Crystal & Symmetry & System & Method & Result \\
\hline
Mg2Zn3S2Se3 & Imm2, #44 & biaxially strained by -1% in the (010) plane & HSE06 & longest Mg bond length in the first coordination shell 2.541 angstrom; lattice strain perpendicular to the (010) planes 0.803 % \\
MgCd2Hg2Te5 & Imm2 & +1.5% biaxial strain in the (001) plane & HSE06 & longest Mg bond length in the first coordination shell 2.810 angstrom; lattice strain perpendicular to the (001) planes -2.005 % \\
MgCuAgZn6 & Cm, #8 & biaxially strained by -0.75% in the (010) plane & r²SCAN & longest Mg bond length in the first coordination shell 2.846 angstrom; lattice strain perpendicular to the (010) planes 0.823 % \\
orthorhombic MgSiN2 & Pna21 & at 6 GPa & HSE06 & longest Mg bond length in the first coordination shell 2.092 angstrom; volumetric strain -2.935 % \\